Relaxed structures from a DFT study of SiH2(NHtBu)2 adsorbed on hydroxylated rutile SnO2(110), with 4.7 terminal OH and 4.7 bridging OH per nm²

They can include metastable forms and reference structures, such as a clean host or a free molecule. Learned potentials proposed many of the starting structures, and made any amorphous part.

A slab (C8H54N2O144SiSn64), relaxed in r2SCAN+rVV10 with the first 120 atoms held:
273
Lattice="14.4465 0 0 -6.2327 11.8843 0 0 0 39" pbc="T T F"
H 0.838 0.036 5
H 3.671 1.522 5
H 6.503 3.007 5
H 9.336 4.493 5
H -2.278 5.978 5
H 0.554 7.464 5
H 3.387 8.949 5
H 6.22 10.435 5
O 3.061 0.913 5.441
O 5.893 2.398 5.441
O 8.726 3.884 5.441
O 11.559 5.369 5.441
O -0.056 6.855 5.441
O 2.777 8.341 5.441
O 5.61 9.826 5.441
O 8.442 11.312 5.441
H 6.735 0.909 5.69
H 9.567 2.395 5.69
H 12.4 3.88 5.69
H 0.786 5.366 5.69
H 3.618 6.851 5.69
H 6.451 8.337 5.69
H 9.283 9.822 5.69
H -2.331 11.308 5.69
O 7.166 0.102 6.104
O 9.998 1.588 6.104
O 12.831 3.073 6.104
O 1.217 4.559 6.104
O 4.049 6.045 6.104
O 6.882 7.53 6.104
O 9.714 9.016 6.104
O -1.9 10.501 6.104
O 12.438 0.378 7.237
O 0.824 1.863 7.237
O 3.657 3.349 7.237
O 6.489 4.834 7.237
O 9.322 6.32 7.237
O -2.292 7.805 7.237
O 0.54 9.291 7.237
O 3.373 10.776 7.237
Sn 2.862 1.425 7.388
Sn 5.695 2.911 7.388
Sn 8.527 4.396 7.388
Sn 11.36 5.882 7.388
Sn -0.254 7.367 7.388
Sn 2.579 8.853 7.388
Sn 5.411 10.338 7.388
Sn -6.203 11.824 7.388
Sn 8.659 0.7 7.462
Sn 11.492 2.186 7.462
Sn -0.122 3.671 7.462
Sn 2.71 5.157 7.462
Sn 5.543 6.643 7.462
Sn 8.376 8.128 7.462
Sn -3.239 9.614 7.462
Sn -0.406 11.099 7.462
O 4.888 1.021 7.633
O 7.72 2.507 7.633
O 10.553 3.992 7.633
O -1.061 5.478 7.633
O 1.771 6.963 7.633
O 4.604 8.449 7.633
O 7.436 9.934 7.633
O -4.178 11.42 7.633
O 10.134 1.334 8.742
O 12.967 2.819 8.742
O 1.353 4.305 8.742
O 4.185 5.79 8.742
O 7.018 7.276 8.742
O -4.596 8.761 8.742
O -1.764 10.247 8.742
O 1.069 11.732 8.742
O -0.041 0.077 9.446
O 2.792 1.563 9.446
O 5.624 3.049 9.446
O 8.457 4.534 9.446
O -3.157 6.02 9.446
O -0.325 7.505 9.446
O 2.508 8.991 9.446
O 5.34 10.476 9.446
O 5.207 0.401 10.71
Sn 1.419 0.737 10.744
O 8.039 1.887 10.71
Sn 4.252 2.223 10.744
O 10.872 3.372 10.71
Sn 7.084 3.708 10.744
O -0.742 4.858 10.71
Sn 9.917 5.194 10.744
O 2.09 6.343 10.71
Sn -1.697 6.679 10.744
O 4.923 7.829 10.71
Sn 1.135 8.165 10.744
O 7.755 9.314 10.71
Sn 3.968 9.65 10.744
O -3.859 10.8 10.71
Sn 6.8 11.136 10.744
Sn 10.062 1.473 10.799
Sn -1.552 2.958 10.799
Sn 1.28 4.444 10.799
Sn 4.113 5.929 10.799
Sn 6.946 7.415 10.799
Sn -4.668 8.9 10.799
Sn -1.836 10.386 10.799
Sn 0.997 11.871 10.799
O 12.08 1.068 10.854
O 0.466 2.554 10.854
O 3.299 4.039 10.854
O 6.131 5.525 10.854
O 8.964 7.01 10.854
O -2.65 8.496 10.854
O 0.182 9.981 10.854
O 3.015 11.467 10.854
O 2.861 1.431 12.051
O 5.694 2.916 12.051
O 8.526 4.402 12.051
O -3.088 5.887 12.051
O -0.255 7.373 12.051
O 2.577 8.858 12.051
O 5.41 10.344 12.051
O -6.204 11.829 12.051
O 7.19 0.065 12.845
O 10.022 1.55 12.845
O -1.593 3.035 12.845
O 1.24 4.521 12.845
O 4.073 6.006 12.845
O 6.906 7.492 12.846
O -4.709 8.977 12.846
O -1.876 10.463 12.845
O 12.417 0.425 14.044
O 0.802 1.911 14.042
O 3.635 3.397 14.042
O 6.468 4.883 14.042
O 9.301 6.368 14.042
O -2.313 7.854 14.04
O 0.52 9.339 14.042
O 3.353 10.825 14.042
Sn -0.011 0.021 14.098
Sn 2.821 1.507 14.097
Sn 5.653 2.992 14.096
Sn 8.486 4.478 14.096
Sn -3.127 5.964 14.095
Sn -0.295 7.45 14.096
Sn 2.538 8.935 14.097
Sn 5.37 10.42 14.098
Sn 8.632 0.757 14.152
O 4.844 1.093 14.185
Sn 11.464 2.242 14.153
O 7.676 2.579 14.188
Sn -0.15 3.728 14.153
O 10.509 4.064 14.187
Sn 2.682 5.213 14.151
O -1.105 5.55 14.186
Sn 5.516 6.699 14.151
O 1.728 7.035 14.186
Sn 8.348 8.184 14.155
O 4.561 8.521 14.187
Sn -3.267 9.67 14.152
O 7.393 10.006 14.189
Sn -0.434 11.156 14.151
O -4.221 11.491 14.187
O 1.312 4.385 15.449
O 4.144 5.872 15.449
O -1.806 10.328 15.448
O 1.028 11.813 15.449
O 10.092 1.416 15.451
O -1.522 2.9 15.451
O 6.976 7.356 15.452
O -4.638 8.843 15.453
O -3.198 6.103 16.15
O -0.081 0.155 16.156
O 2.748 1.643 16.153
O 5.58 3.131 16.152
O 8.414 4.615 16.152
O -0.366 7.587 16.151
O 2.468 9.07 16.153
O 5.3 10.555 16.157
O 5.165 0.472 17.25
O 7.997 1.955 17.263
O 10.829 3.441 17.264
O -0.784 4.926 17.257
O 2.046 6.411 17.258
O 4.881 7.897 17.265
O 7.713 9.38 17.269
O -3.9 10.868 17.266
Sn 1.393 0.79 17.437
Sn 4.223 2.276 17.431
Sn 7.057 3.759 17.429
Sn 9.892 5.248 17.428
Sn -1.721 6.732 17.43
Sn 1.109 8.219 17.432
Sn 3.941 9.704 17.436
Sn 6.775 11.188 17.436
Sn 7.188 0.065 17.506
Sn 10.022 1.551 17.511
Sn -1.592 3.035 17.509
Sn 1.239 4.522 17.508
Sn 4.07 6.008 17.504
Sn 6.905 7.492 17.51
Sn -4.707 8.978 17.514
Sn -1.875 10.467 17.504
O 12.06 1.111 17.659
O 0.447 2.598 17.658
O 3.278 4.085 17.661
O 6.108 5.566 17.665
O 8.944 7.055 17.663
O -2.666 8.543 17.663
O 0.162 10.026 17.655
O 2.994 11.512 17.661
O 2.887 1.39 18.792
O 5.718 2.871 18.789
O 8.549 4.369 18.789
O -3.065 5.851 18.783
O -0.228 7.33 18.789
O 2.6 8.816 18.792
O 5.436 10.298 18.796
O -6.179 11.785 18.794
H 3.323 0.582 19.202
H 6.149 2.06 19.201
H 8.986 3.571 19.217
H -2.642 5.045 19.207
H 0.204 6.523 19.205
H 3.031 8.005 19.201
H 5.866 9.495 19.212
H -5.75 10.977 19.21
O 3.859 6.53 19.45
O -2.049 11.009 19.448
O 6.977 0.575 19.453
O 9.826 2.069 19.454
O -1.772 3.56 19.451
O 1.038 5.036 19.457
O 6.711 7.977 19.464
O -4.897 9.498 19.458
H 9.226 1.463 19.91
H 12.052 2.982 19.914
H 0.412 4.438 19.892
H 3.256 5.917 19.895
H 6.083 7.378 19.894
H 8.995 8.858 19.927
H -2.611 10.382 19.924
H 0.11 11.861 19.877
H 6.067 5.052 20.539
H -2.334 8.24 20.511
H 8.183 5.802 20.945
H 7.521 3.019 20.96
H -1.588 5.864 20.982
H 10.757 4.389 21.343
C 5.95 5.156 21.621
C -2.149 8.493 21.557
H -1.126 8.863 21.656
H -2.835 9.296 21.847
H 5.067 4.583 21.912
N 8.333 5.469 21.89
H 5.77 6.207 21.859
C 7.402 3.167 22.035
C -1.43 6.151 22.022
H -0.399 6.49 22.134
N 10.67 6.825 22.239
Si 9.989 5.251 22.289
H 6.551 2.565 22.366
C 7.193 4.653 22.35
C -2.39 7.263 22.434
H 8.299 2.788 22.533
H 10.012 7.542 22.519
H -1.56 5.26 22.642
H 10.038 4.547 23.604
C 7.007 4.84 23.856
C -2.15 7.623 23.905
H 6.851 5.896 24.087
H -1.127 7.975 24.064
H 6.141 4.274 24.205
H -2.833 8.415 24.22
H 7.881 4.494 24.408
H -2.32 6.753 24.542

A slab (C8H54N2O144SiSn64), relaxed in r2SCAN+rVV10 with the first 120 atoms held:
273
Lattice="14.4465 0 0 -6.2327 11.8843 0 0 0 39" pbc="T T F"
H 0.838 0.036 5
H 3.671 1.522 5
H 6.503 3.007 5
H 9.336 4.493 5
H -2.278 5.978 5
H 0.554 7.464 5
H 3.387 8.949 5
H 6.22 10.435 5
O 3.061 0.913 5.441
O 5.893 2.398 5.441
O 8.726 3.884 5.441
O 11.559 5.369 5.441
O -0.056 6.855 5.441
O 2.777 8.341 5.441
O 5.61 9.826 5.441
O 8.442 11.312 5.441
H 6.735 0.909 5.69
H 9.567 2.395 5.69
H 12.4 3.88 5.69
H 0.786 5.366 5.69
H 3.618 6.851 5.69
H 6.451 8.337 5.69
H 9.283 9.822 5.69
H -2.331 11.308 5.69
O 7.166 0.102 6.104
O 9.998 1.588 6.104
O 12.831 3.073 6.104
O 1.217 4.559 6.104
O 4.049 6.045 6.104
O 6.882 7.53 6.104
O 9.714 9.016 6.104
O -1.9 10.501 6.104
O 12.438 0.378 7.237
O 0.824 1.863 7.237
O 3.657 3.349 7.237
O 6.489 4.834 7.237
O 9.322 6.32 7.237
O -2.292 7.805 7.237
O 0.54 9.291 7.237
O 3.373 10.776 7.237
Sn 2.862 1.425 7.388
Sn 5.695 2.911 7.388
Sn 8.527 4.396 7.388
Sn 11.36 5.882 7.388
Sn -0.254 7.367 7.388
Sn 2.579 8.853 7.388
Sn 5.411 10.338 7.388
Sn -6.203 11.824 7.388
Sn 8.659 0.7 7.462
Sn 11.492 2.186 7.462
Sn -0.122 3.671 7.462
Sn 2.71 5.157 7.462
Sn 5.543 6.643 7.462
Sn 8.376 8.128 7.462
Sn -3.239 9.614 7.462
Sn -0.406 11.099 7.462
O 4.888 1.021 7.633
O 7.72 2.507 7.633
O 10.553 3.992 7.633
O -1.061 5.478 7.633
O 1.771 6.963 7.633
O 4.604 8.449 7.633
O 7.436 9.934 7.633
O -4.178 11.42 7.633
O 10.134 1.334 8.742
O 12.967 2.819 8.742
O 1.353 4.305 8.742
O 4.185 5.79 8.742
O 7.018 7.276 8.742
O -4.596 8.761 8.742
O -1.764 10.247 8.742
O 1.069 11.732 8.742
O -0.041 0.077 9.446
O 2.792 1.563 9.446
O 5.624 3.049 9.446
O 8.457 4.534 9.446
O -3.157 6.02 9.446
O -0.325 7.505 9.446
O 2.508 8.991 9.446
O 5.34 10.476 9.446
O 5.207 0.401 10.71
Sn 1.419 0.737 10.744
O 8.039 1.887 10.71
Sn 4.252 2.223 10.744
O 10.872 3.372 10.71
Sn 7.084 3.708 10.744
O -0.742 4.858 10.71
Sn 9.917 5.194 10.744
O 2.09 6.343 10.71
Sn -1.697 6.679 10.744
O 4.923 7.829 10.71
Sn 1.135 8.165 10.744
O 7.755 9.314 10.71
Sn 3.968 9.65 10.744
O -3.859 10.8 10.71
Sn 6.8 11.136 10.744
Sn 10.062 1.473 10.799
Sn -1.552 2.958 10.799
Sn 1.28 4.444 10.799
Sn 4.113 5.929 10.799
Sn 6.946 7.415 10.799
Sn -4.668 8.9 10.799
Sn -1.836 10.386 10.799
Sn 0.997 11.871 10.799
O 12.08 1.068 10.854
O 0.466 2.554 10.854
O 3.299 4.039 10.854
O 6.131 5.525 10.854
O 8.964 7.01 10.854
O -2.65 8.496 10.854
O 0.182 9.981 10.854
O 3.015 11.467 10.854
O 2.861 1.431 12.051
O 5.694 2.916 12.051
O 8.526 4.402 12.051
O -3.088 5.887 12.051
O -0.255 7.373 12.051
O 2.577 8.858 12.051
O 5.41 10.344 12.051
O -6.204 11.829 12.051
O 7.189 0.063 12.845
O 10.03 1.553 12.854
O -1.587 3.032 12.862
O 1.242 4.515 12.859
O 4.081 6.002 12.86
O 6.907 7.483 12.859
O -4.701 8.973 12.862
O -1.889 10.45 12.857
Sn 14.436 0.017 14.09
O 12.413 0.427 14.084
Sn 8.641 0.759 14.124
Sn 2.822 1.504 14.096
O 0.801 1.912 14.095
Sn 5.655 2.984 14.095
O 3.639 3.393 14.088
Sn 8.491 4.471 14.095
O 6.472 4.873 14.109
Sn 2.686 5.212 14.149
Sn -3.124 5.959 14.093
O 9.304 6.36 14.093
Sn -0.29 7.446 14.096
O -2.309 7.853 14.105
Sn 2.539 8.928 14.093
O 0.52 9.341 14.077
Sn 5.373 10.413 14.09
O 3.352 10.827 14.084
Sn -0.446 11.148 14.122
O 4.845 1.087 14.217
Sn 11.466 2.243 14.15
O 7.679 2.572 14.229
Sn -0.148 3.729 14.159
O 10.512 4.059 14.225
O -1.101 5.548 14.224
Sn 5.518 6.695 14.166
O 1.73 7.032 14.223
Sn 8.35 8.181 14.153
O 4.561 8.519 14.226
Sn -3.267 9.67 14.179
O 7.393 10.004 14.22
O -4.222 11.492 14.226
O 1.011 11.841 15.426
O 10.073 1.453 15.493
O 12.891 2.923 15.493
O 1.314 4.392 15.48
O 4.133 5.867 15.484
O 6.983 7.353 15.478
O 9.807 8.837 15.481
O -1.796 10.366 15.501
O 14.357 0.16 16.174
O 2.776 1.622 16.189
O 5.594 3.075 16.202
O 8.459 4.546 16.198
O 11.268 6.045 16.188
O -0.348 7.587 16.189
O 2.463 9.056 16.181
O 5.294 10.569 16.175
O -0.773 4.937 17.335
O 4.887 7.891 17.3
O 7.716 9.374 17.306
O -3.901 10.864 17.314
Sn 7.203 0.02 17.414
Sn 1.393 0.778 17.44
Sn 7.052 3.762 17.442
O 2.052 6.401 17.391
Sn -1.721 6.746 17.44
Sn 3.954 9.681 17.434
Sn 6.782 11.171 17.424
O 5.221 0.485 17.477
Sn 10.03 1.496 17.533
O 7.994 1.929 17.489
Sn 4.211 2.277 17.476
Sn -1.581 3.034 17.523
Sn 1.243 4.505 17.515
Sn 9.895 5.256 17.46
Sn 4.085 6.002 17.526
Sn 6.916 7.484 17.523
Sn 1.119 8.213 17.462
Sn -4.704 8.972 17.523
O 10.813 3.403 17.565
Sn -1.876 10.459 17.558
O 2.979 11.477 17.636
O 0.444 2.577 17.68
O 6.119 5.56 17.675
O 8.952 7.051 17.711
O -2.67 8.536 17.7
O 0.18 10.033 17.749
O 12.065 1.105 17.797
O 3.274 4.083 17.772
O -3.059 5.87 18.849
O 2.61 8.836 18.849
O 5.438 10.315 18.84
O 8.259 11.76 18.832
O 2.872 1.378 18.851
O 5.681 2.959 18.878
O 8.497 4.449 18.85
O -0.242 7.355 18.851
H 3.298 0.559 19.248
H -2.612 5.077 19.233
H 5.873 9.491 19.222
H 8.702 10.934 19.207
H 0.163 6.583 19.304
H 3.045 8.042 19.263
H 6.054 2.211 19.37
H 8.915 3.786 19.425
O 0.871 4.8 19.527
O 4.007 6.552 19.502
O 6.688 7.986 19.49
O -4.93 9.473 19.495
O -2.13 10.917 19.522
O 7.265 0.358 19.642
O 9.681 1.446 19.623
O -1.628 3.539 19.552
H -0.736 3.927 19.716
H 8.218 0.649 19.779
H 5.993 7.411 19.85
H 8.88 8.86 19.892
H -2.805 10.322 19.882
H 3.593 5.871 20.043
H 1.571 4.423 20.068
H 0.86 11.419 20.12
H 12.182 0.689 20.164
H 12.521 2.284 20.406
H 0.289 1.02 20.797
N 12.1 1.41 20.889
H 9.006 5.826 20.866
Si 10.325 1.842 21.035
H 7.555 3.808 21.139
H 11.064 4.056 21.127
H 7.017 10.873 21.299
N 10.277 3.493 21.429
H 0.033 2.516 21.712
C -0.042 1.427 21.752
C 9.356 5.703 21.892
H 10.366 6.115 21.962
H 9.724 1.007 22.096
C 12.975 0.997 22.069
C 7.929 3.667 22.154
C 6.638 11.367 22.196
C 9.341 4.234 22.31
H 7.894 2.602 22.404
H 5.602 11.054 22.35
H 0.627 1.068 22.536
H 8.707 6.287 22.548
H 7.246 4.182 22.832
H 7.229 11.026 23.047
H 12.493 2.774 23.218
C 12.498 1.69 23.337
H 11.498 1.368 23.629
C 9.781 4.109 23.772
H 10.793 4.498 23.901
H 13.181 1.439 24.149
H 9.771 3.065 24.093
H 9.113 4.674 24.426

A slab (H32O144Sn64), relaxed in r2SCAN+rVV10 with the first 120 atoms held:
240
Lattice="14.4465 0 0 -6.2327 11.8843 0 0 0 32" pbc="T T F"
H 0.838 0.036 5
H 3.671 1.522 5
H 6.503 3.007 5
H 9.336 4.493 5
H -2.278 5.978 5
H 0.554 7.464 5
H 3.387 8.949 5
H 6.22 10.435 5
O 3.061 0.913 5.441
O 5.893 2.398 5.441
O 8.726 3.884 5.441
O 11.559 5.369 5.441
O -0.056 6.855 5.441
O 2.777 8.341 5.441
O 5.61 9.826 5.441
O 8.442 11.312 5.441
H 6.735 0.909 5.69
H 9.567 2.395 5.69
H 12.4 3.88 5.69
H 0.786 5.366 5.69
H 3.618 6.851 5.69
H 6.451 8.337 5.69
H 9.283 9.822 5.69
H -2.331 11.308 5.69
O 7.166 0.102 6.104
O 9.998 1.588 6.104
O 12.831 3.073 6.104
O 1.217 4.559 6.104
O 4.049 6.045 6.104
O 6.882 7.53 6.104
O 9.714 9.016 6.104
O -1.9 10.501 6.104
O 12.438 0.378 7.237
O 0.824 1.863 7.237
O 3.657 3.349 7.237
O 6.489 4.834 7.237
O 9.322 6.32 7.237
O -2.292 7.805 7.237
O 0.54 9.291 7.237
O 3.373 10.776 7.237
Sn 2.862 1.425 7.388
Sn 5.695 2.911 7.388
Sn 8.527 4.396 7.388
Sn 11.36 5.882 7.388
Sn -0.254 7.367 7.388
Sn 2.579 8.853 7.388
Sn 5.411 10.338 7.388
Sn -6.203 11.824 7.388
Sn 8.659 0.7 7.462
Sn 11.492 2.186 7.462
Sn -0.122 3.671 7.462
Sn 2.71 5.157 7.462
Sn 5.543 6.643 7.462
Sn 8.376 8.128 7.462
Sn -3.239 9.614 7.462
Sn -0.406 11.099 7.462
O 4.888 1.021 7.633
O 7.72 2.507 7.633
O 10.553 3.992 7.633
O -1.061 5.478 7.633
O 1.771 6.963 7.633
O 4.604 8.449 7.633
O 7.436 9.934 7.633
O -4.178 11.42 7.633
O 10.134 1.334 8.742
O 12.967 2.819 8.742
O 1.353 4.305 8.742
O 4.185 5.79 8.742
O 7.018 7.276 8.742
O -4.596 8.761 8.742
O -1.764 10.247 8.742
O 1.069 11.732 8.742
O -0.041 0.077 9.446
O 2.792 1.563 9.446
O 5.624 3.049 9.446
O 8.457 4.534 9.446
O -3.157 6.02 9.446
O -0.325 7.505 9.446
O 2.508 8.991 9.446
O 5.34 10.476 9.446
O 5.207 0.401 10.71
Sn 1.419 0.737 10.744
O 8.039 1.887 10.71
Sn 4.252 2.223 10.744
O 10.872 3.372 10.71
Sn 7.084 3.708 10.744
O -0.742 4.858 10.71
Sn 9.917 5.194 10.744
O 2.09 6.343 10.71
Sn -1.697 6.679 10.744
O 4.923 7.829 10.71
Sn 1.135 8.165 10.744
O 7.755 9.314 10.71
Sn 3.968 9.65 10.744
O -3.859 10.8 10.71
Sn 6.8 11.136 10.744
Sn 10.062 1.473 10.799
Sn -1.552 2.958 10.799
Sn 1.28 4.444 10.799
Sn 4.113 5.929 10.799
Sn 6.946 7.415 10.799
Sn -4.668 8.9 10.799
Sn -1.836 10.386 10.799
Sn 0.997 11.871 10.799
O 12.08 1.068 10.854
O 0.466 2.554 10.854
O 3.299 4.039 10.854
O 6.131 5.525 10.854
O 8.964 7.01 10.854
O -2.65 8.496 10.854
O 0.182 9.981 10.854
O 3.015 11.467 10.854
O 2.861 1.431 12.051
O 5.694 2.916 12.051
O 8.526 4.402 12.051
O -3.088 5.887 12.051
O -0.255 7.373 12.051
O 2.577 8.858 12.051
O 5.41 10.344 12.051
O -6.204 11.829 12.051
O 7.192 0.065 12.844
O 10.024 1.548 12.847
O -1.592 3.033 12.848
O 1.237 4.519 12.844
O 4.075 6.008 12.844
O 6.905 7.491 12.845
O -4.707 8.977 12.845
O -1.877 10.461 12.844
O 12.418 0.426 14.043
O 0.803 1.911 14.046
O 3.637 3.396 14.036
O 6.468 4.883 14.045
O 9.301 6.368 14.038
O -2.313 7.852 14.047
O 0.519 9.336 14.04
O 3.353 10.824 14.045
Sn -0.011 0.019 14.097
Sn 2.822 1.507 14.096
Sn 5.654 2.992 14.096
Sn 8.488 4.478 14.099
Sn 2.684 5.212 14.141
Sn 11.318 5.961 14.098
Sn -0.295 7.448 14.098
Sn 2.538 8.934 14.096
Sn 5.371 10.42 14.097
Sn -0.433 11.154 14.146
Sn 8.634 0.759 14.157
O 4.844 1.092 14.187
Sn 11.465 2.241 14.159
O 7.676 2.579 14.184
Sn -0.152 3.726 14.157
O 10.509 4.063 14.184
O -1.103 5.55 14.187
Sn 5.516 6.699 14.154
O 1.728 7.033 14.19
Sn 8.348 8.184 14.15
O 4.56 8.52 14.186
Sn -3.266 9.669 14.153
O 7.393 10.004 14.182
O -4.22 11.492 14.188
O 1.325 4.379 15.443
O 4.136 5.87 15.449
O 6.977 7.359 15.45
O 9.807 8.841 15.449
O -1.803 10.327 15.447
O 1.026 11.803 15.443
O 10.092 1.42 15.457
O -1.526 2.909 15.459
O 14.364 0.149 16.151
O 2.754 1.647 16.154
O 5.574 3.136 16.153
O 8.423 4.614 16.154
O 11.243 6.089 16.154
O -0.364 7.59 16.161
O 2.469 9.062 16.152
O 5.304 10.555 16.152
O 7.983 1.949 17.223
O -0.753 4.945 17.233
O 5.163 0.465 17.261
O 10.836 3.439 17.296
O 2.046 6.406 17.297
O 4.878 7.897 17.254
O 7.713 9.385 17.267
O -3.898 10.865 17.257
Sn 1.394 0.784 17.425
Sn 4.23 2.272 17.432
Sn 7.062 3.759 17.429
Sn -1.73 6.725 17.427
Sn 1.112 8.219 17.432
Sn 3.943 9.706 17.429
Sn 6.771 11.195 17.44
Sn 7.19 0.064 17.496
Sn 10.017 1.553 17.525
Sn -1.594 3.04 17.524
Sn 1.243 4.509 17.493
Sn 9.888 5.243 17.453
Sn 4.078 6.008 17.503
Sn 6.906 7.495 17.508
Sn 9.737 8.977 17.506
Sn -1.875 10.459 17.505
O 0.447 2.587 17.638
O 6.112 5.569 17.648
O 2.991 11.506 17.645
O 12.056 1.116 17.657
O 3.282 4.084 17.694
O 8.942 7.056 17.663
O -2.67 8.537 17.652
O 0.164 10.025 17.661
O 2.885 1.391 18.794
O 5.718 2.872 18.791
O 8.545 4.346 18.791
O -3.053 5.839 18.79
O -0.245 7.355 18.802
O 2.601 8.821 18.792
O 5.433 10.299 18.79
O -6.173 11.788 18.79
H 3.316 0.58 19.202
H 6.152 2.065 19.202
H 8.97 3.518 19.201
H -2.618 5.013 19.194
H 3.04 8.024 19.208
H 5.867 9.491 19.202
H -5.744 10.981 19.204
H 0.151 6.605 19.297
O 6.996 0.581 19.446
O 9.691 2.042 19.447
O -1.802 3.599 19.445
O 0.949 4.862 19.473
O 3.937 6.552 19.455
O 6.7 8.004 19.454
O -4.893 9.494 19.455
O -2.081 10.973 19.452
H 9.024 1.446 19.821
H -0.927 3.884 19.757
H 6.07 7.404 19.88
H 8.954 8.883 19.906
H -2.701 10.369 19.886
H 0.167 11.851 19.897
H 1.467 4.287 20.044
H 3.4 5.93 19.958
